Calculated properties

Compound & Symmetry & System & Functional & Remark & Result \\
\hline
BN & F-43m & Mn on B's site, charge +2, spin 1, about Td symmetry, nucleus: B with 4 N at 1.55 to 1.57 Å, 4.44 Å from the atom with the most spin, mean of 12 alike & hybrid DFT (HSE06) & in a test radical the isotropic part was over 25% off the all-electron value & isotropic ¹¹B hyperfine coupling a 0.34 MHz; axial ¹¹B hyperfine coupling b (A∥ = a + 2b) 0.29 MHz \\
Ge & - & S–B defect pair (S_Ge–B_Ge), at the measured lattice, charge 0, spin 1/2, about Cs symmetry, nucleus: B with 1 S at 2.01 Å and 3 Ge at 2.13 to 2.18 Å, part of the defect, 4.16 Å from the atom with the most spin & PBEsol on HSE06 geometries & - & isotropic ¹¹B hyperfine coupling a 5.07 MHz; axial ¹¹B hyperfine coupling b (A∥ = a + 2b) 1.66 MHz; quadrupole coupling eQVzz/h of ¹¹B 0.97 MHz; net spin on the atom (in its Voronoi cell) 0.028 electrons \\
β-SiC & - & H–B defect pair (H_i–B_C), 3C polytype, charge +1, spin 1/2, about C2v symmetry, nucleus: B with 1 H at 1.18 Å and 4 Si at 2.01 to 2.03 Å, part of the defect and with the most spin & DD-PBE0 on HSE06 geometries & probably depends on the cell's size & isotropic ¹¹B hyperfine coupling a 5.08 MHz; axial ¹¹B hyperfine coupling b (A∥ = a + 2b) 16.3 MHz; quadrupole coupling eQVzz/h of ¹¹B -0.87 MHz; net spin on the atom (in its Voronoi cell) 0.207 electrons \\
AlN & - & Sc–B defect pair (Sc_Al–B_Al), charge +1, spin 1/2, about Cs symmetry, nucleus: B with 3 N at 1.48 to 1.53 Å, part of the defect, 2.77 Å from the atom with the most spin & PBEsol on HSE06 geometries & - & isotropic ¹¹B hyperfine coupling a 1.33 MHz; axial ¹¹B hyperfine coupling b (A∥ = a + 2b) 0.62 MHz; quadrupole coupling eQVzz/h of ¹¹B 3.36 MHz; net spin on the atom (in its Voronoi cell) 0.003 electrons \\